{"compound": "IrPt2Al4", "space_group": "Cm", "method": "PBE", "mean distance from Ir to its 8 nearest neighbours [Å]": 2.613, "mean distance from Pt to its 8 nearest neighbours [Å]": 2.621}